Calculated properties

| Compound | Case | Functional | Remark | Change in adsorption energy from the clean surface (positive if weaker) [eV] |
|---|---|---|---|---|
| Rh(EtCp)(cod) adsorbed on Rh(211) precovered with 1.1 (EtCp) per nm² | 1.78 nm² cell, cod: 1,5-cyclooctadiene | rev-vdW-DF2 | this method missed its lab check on clean surfaces; an adsorbate's ring lies on the surface, and has nearly left its metal; an adsorbed state may be short-lived | 0.61 |
| Co(CH2CHCH2)(CO)3 adsorbed on the Si-terminated CoSi2(111) surface precovered with 16.1 Si atoms/nm² | 1.49 nm² cell | r²SCAN+rVV10//rev-vdW-DF2 | the same calculation in rev-vdW-DF2 missed its lab check on clean surfaces; it binds differently on the clean surface | -0.60 |
| CH3CHOH adsorbed on the Ir(111) surface with 1.9 preadsorbed EtCp ligands per nm² | 1.61 nm² cell | optB88-vdW//rev-vdW-DF2 | the same calculation in rev-vdW-DF2 missed its lab check on clean surfaces; the clean surface's cell may differ in width | 0.11 |
| Mo(CO)6 adsorbed on Mo(321) precovered with 10.8 NH per nm² | 1.67 nm² cell | optB88-vdW//rev-vdW-DF2 | the same calculation in rev-vdW-DF2 missed its lab check on clean surfaces; an adsorbed state may be short-lived; it binds differently on the clean surface | 4.33 |